Computed values

1. CuIn (C2/m, monoclinic): DFT-PBEsol phonon-limited resistivity at 300 K 6.8 μΩ cm
2. Zr$_{2}$AuAg (Pmm2, orthorhombic): DFT-PBEsol phonon-limited resistivity at 300 K 37.4 μΩ cm
3. bcc molybdenum: DFT-PBEsol phonon-limited resistivity at 300 K 5.3 μΩ cm; vs experimental value: resistivity 5.3 μΩ cm (295 K, bulk pure metal)
4. Mg7Sn (P-6m2): DFT-r2SCAN phonon-limited resistivity at 300 K 14.6 μΩ cm
5. Ca$_{2}$AgCd (P4/mmm, tetragonal), keeping the Ca$_{2}$AgIn lattice: DFT-r2SCAN phonon-limited resistivity at 300 K 12.4 μΩ cm
6. Hf2InN (R-3m): DFT-PBEsol phonon-limited resistivity at 300 K 21.9 μΩ cm
7. BaNiCu$_{2}$ (R$\bar{3}$m, rhombohedral): DFT-PBEsol phonon-limited resistivity at 300 K 12.0 μΩ cm
8. RuIrNiAl$_{3}$ (P4mm, tetragonal): DFT-PBEsol phonon-limited resistivity at 300 K 8.0 μΩ cm